Calculated properties

r²SCAN+rVV10 predicts that a surface Al atom (bonded to 3 N and F; 1.8 Å below the adsorbate-free surface's top heavy atom) beside intact adsorbed BCl3 on F/AlN(0001) at θ = 0.75 F per surface Al (at a coverage of 1.00/nm²) (remark: the slab has an unscreened polarization field; a bond of the surface opens) has a smallest bond length d(Al–N) of 1.86 Å, a max. Al-N bond distance of 1.91 Å and a length of the Al–F bond of 1.94 Å.
r²SCAN+rVV10 predicts that an Al atom (in C6H20AlN3; bonded to 3 N, and to O of the surface) of reacted Al(NMe2)3 (turned into C6H20AlN3 (with H2 from the slab, on O)) on (0001)-oriented crystalline SiO₂ (α-quartz) with 9.7 geminal surface hydroxyls per nm² (at a coverage of 0.70/nm²) (remark: other products may be lower) has a smallest bond length d(Al–N) of 1.78 Å, a max. Al-N bond distance of 1.99 Å, an interatomic distance of the Al-O bond (adsorbate to substrate) of 1.71 Å and a vertical distance above the highest heavy atom of the adsorbate-free surface of 1.7 Å.